First-principles data

Cu1 Ga1 Sn1 (Fmmm, #69) by PBEsol => lowest optical phonon at the zone centre (negative if imaginary) 73.93 cm⁻¹
Cr1 Ir3 (Pm$\bar{3}$m, #221), -1.5% isotropic strain within the (110) plane by r²SCAN => net moment 0.3 μB/atom
NaLi2LaP2 (P-3m1) by PBEsol => bulk modulus 53 GPa
Al1 Ru7 (Fm$\bar{3}$m, #225) by optB86b-vdW => volume 14 Å³/atom
Al4 N3 P1 (I$\bar{4}$2m, #121) by HLE17 => mean electron mass 0.29 m_e
Mn1 Ni2 Pd1 (P4/mmm, #123) by r2SCAN+rVV10 => density of states within about 0.2 eV of the Fermi level 0.515 states/eV per atom, mean Fermi velocity 4.801 10⁵ m/s, spin polarisation near the Fermi level -38.06 %, largest spin moment on one atom 3.845 μB
ordered Sn$_{0.5}$Si$_{0.125}$Ge$_{0.375}$ (R3m, #160) by r²SCAN => volume 28 Å³/atom
As1 Cs2 F6 Rb1 (Fm$\bar{3}$m, #225), -0.8% strain applied along the [110] axis by r²SCAN => volume 21 Å³/atom
Ba4 Mg1 Se5 (R$\bar{3}$m, #166) by PET-OMAD-S (machine-learned potential) => volume 32 Å³/atom
Cd1 O6 Te1 Ti1 (P312, #149) by r²SCAN (remark: doubtful) => hole mass (harmonic mean over directions) 2.078 m_e
Mg3 Nb1 O8 Sb1 (R3m, #160) by r²SCAN (remark: doubtful: two programs disagree under PBEsol) => birefringence (extraordinary less ordinary index) 0.044
Pd2PtSn (P4/mmm), -1.5% biaxial strain in the (001) plane by r²SCAN => strain normal to the (001) plane 1.719 %
Ge1 Pb2 S1 Se5 (P3m1, #156), in the Sn$_2$GeSSe$_5$ lattice by HSE06 => calculated band gap 0.0 eV
AlInGa2N2As2 (Pm), +4.5% biaxial strain in the (001) plane, other dimensions held by PBEsol (remark: without LO-TO splitting) => top optical phonon 516 cm-1
Ag1 S1 Se1 Y1 (P2$_1$, #4) by rMS-RPBEl => energy of formation -1.3 eV/atom
ZrSi2O6 (P-31m) by LDA => hole mass (harmonic mean over directions) 1.720 m_e, shear modulus (Hill average) 149.2 GPa, Young's modulus (Hill average) 378.3 GPa, elastic constant C11 507.1 GPa, elastic constant C12 181.7 GPa
Ga1 Mn1 Pt2 (P4/mmm, #123) by r2SCAN+rVV10 (remark: not the ground state; doubtful: it includes the strain energy of another functional's geometry) => energy of formation -0.7 eV/atom
Ag1 Cu1 Pt1 (I4mm, #107) by AM05 => resistivity times mean free path, ρλ (along c) 11.79 10⁻¹⁶ Ω m²
C2 Ca1 N2 Se2 (C2/c, #15), +3.6% strain applied along the [010] axis by PBEsol => lowest optical phonon at the zone centre (negative if imaginary) 33.28 cm⁻¹
Pb2FeO2F2 (I4/mmm) by PET-OMat-S (machine-learned potential) => volume 16 Å³/atom
Hg2 Se1 Te4 Zn3 (R3m, #160) by PET-OMAD-S+D3(BJ) (machine-learned potential) => shear modulus (Hill average) 16.58 GPa, Young's modulus (Hill average) 44.95 GPa, elastic constant C11 77.96 GPa, elastic constant C12 39.14 GPa, elastic constant C13 35.89 GPa, elastic constant C33 90.26 GPa
Au1 Cl6 Cs2 Cu1 (I4/mmm, #139) by HSE06 (remark: doubtful: two programs disagree under PBEsol) => mean distance from the Cl site to its first shell of neighbours 2.254 Å
MgSiO3 (P21/m) by QSGW => calculated smallest direct gap 9.530 eV; vs measured: MgSiO3 (enstatite, Pbca): band gap = 8.8 eV (300 K, normal-incidence specular reflectance)
Sn1 Ti3 Zn2 (P4/mmm, #123) by HSEsol (remark: without LO-TO splitting) => top optical phonon 239 cm-1